DFT results

r2SCAN gives the (11$\bar{2}$0) face of FeCo$_2$Ni$_2$ (No. 160) (3.7 Å thick layer) a magnetic moment of 1.72 μ_B/atom.
r2SCAN predicts that PdFe$_4$Ni$_2$ (No. 2) has a magnetic moment of 1.92 μ_B/atom.
r2SCAN predicts that the (110) face of HfCoNiIn (No. 216) (6.6 Å thick layer) has a magnetic moment of 0.26 μ_B/atom.
BEEF-vdW gives the (110) face of full-Heusler TiMn$_2$Ge (No. 225) (8.2 Å thick layer) (remark: doubtful) a magnetic moment of 0.71 μ_B/atom.